CrSb3(PO4)6 (R3) was studied in r2SCAN+U, where its Cr spin moment magnitude (with SOC) equals 2.43 μ_B and its net spin magnetisation including spin-orbit coupling equals 3.00 μB per formula unit.
Sr4Fe3ReO12 (Im-3m, cubic) was studied in r2SCAN+U, where its Fe spin moment magnitude (with SOC) equals 3.90 μ_B.
Within r2SCAN, BiRuO4 (Cmcm) is found to have a Ru spin moment magnitude (with SOC) of 1.11 μ_B.
TlPuGe2Br8 (P-1, triclinic) was studied in r2SCAN+rVV10, where its Pu spin moment magnitude (with SOC) equals 4.64 μ_B and its net spin magnetisation including spin-orbit coupling equals 4.86 μB per formula unit.
NiUO4 (Imma, orthorhombic) was studied in r2SCAN+U, where its Ni spin moment magnitude (with SOC) equals 1.69 μ_B.
KZnUTe3 (P21/m) was studied in r2SCAN+rVV10, where its U spin moment magnitude (with SOC) equals 2.61 μ_B and its net spin magnetisation including spin-orbit coupling equals 2.89 μB per formula unit.
Within r2SCAN+U, Ba4U3O10 (C2, monoclinic) is found to have a U spin moment magnitude (with SOC) of 1.54 μ_B and a net spin magnetisation including spin-orbit coupling of 5.70 μB per formula unit.
Within r2SCAN+U, Rb2Pu3TiO12 (R-3) is found to have a Pu spin moment magnitude (with SOC) of 1.81 μ_B and a net spin magnetisation including spin-orbit coupling of 5.74 μB per formula unit.
RbCu2ThCl8 (P-1, triclinic) was studied in r2SCAN+rVV10, where its Cu spin moment magnitude (with SOC) equals 0.33 μ_B.
ScPaI6 (C2/m, monoclinic) was studied in r2SCAN+rVV10, where its Sc spin moment magnitude (with SOC) equals 0.40 μ_B and its Pa spin moment magnitude (with SOC) equals 1.25 μ_B.
Within r2SCAN, Cr2RhPt (I-4m2, tetragonal) is found to have a Cr spin moment magnitude (with SOC) of 2.91 μ_B.
Within r2SCAN+U+rVV10, Mn2I3Br3 (Pm, monoclinic) is found to have a Mn spin moment magnitude (with SOC) of 4.42 μ_B, an I spin moment magnitude (with SOC) of 0.17 μ_B and a net spin magnetisation including spin-orbit coupling of 8.63 μB per formula unit.
Li4GaOsO6 (C2) was studied in r2SCAN, where its Os spin moment magnitude (with SOC) equals 1.34 μ_B.
Within r2SCAN, Ta6Mn5Co (Immm, orthorhombic) is found to have a Co spin moment magnitude (with SOC) of 1.58 μ_B and a net spin magnetisation including spin-orbit coupling of 1.69 μB per formula unit.
VPd2Au2 (I4/mmm) was studied in r2SCAN, where its V spin moment magnitude (with SOC) equals 1.68 μ_B.
Within r2SCAN+rVV10, NpOCl3 (P42/mnm) is found to have a Np spin moment magnitude (with SOC) of 1.69 μ_B.
Within r2SCAN, Rh2PdSn (Fm-3m, cubic) is found to have a Rh spin moment magnitude (with SOC) of 0.29 μ_B, a Pd spin moment magnitude (with SOC) of 0.14 μ_B and a net spin magnetisation including spin-orbit coupling of 0.67 μB per formula unit.
Within r2SCAN+rVV10, NaAgBiCl6 (C2/c, monoclinic) is found to have an Ag spin moment magnitude (with SOC) of 0.39 μ_B.
Within r2SCAN, Li4CePu3S8 (R-3m, rhombohedral) is found to have a Ce spin moment magnitude (with SOC) of 0.98 μ_B and a Pu spin moment magnitude (with SOC) of 4.55 μ_B.
Y2Ru3Ir (R-3m, rhombohedral) was studied in r2SCAN, where its Ru spin moment magnitude (with SOC) equals 0.31 μ_B.
Within r2SCAN, Mg14NbSb (Amm2, orthorhombic) is found to have a Nb spin moment magnitude (with SOC) of 1.57 μ_B.
Within r2SCAN, Ta2Co3Ni2 (C2/m, monoclinic) is found to have a Ta spin moment magnitude (with SOC) of 0.17 μ_B and a net spin magnetisation including spin-orbit coupling of 2.87 μB per formula unit.
MnPtZn (P-62m) was studied in r2SCAN, where its Mn spin moment magnitude (with SOC) equals 4.02 μ_B.
Within r2SCAN, Rb2Pu3ZrO12 (Cm) is found to have a Pu spin moment magnitude (with SOC) of 1.84 μ_B and a net spin magnetisation including spin-orbit coupling of 5.64 μB per formula unit.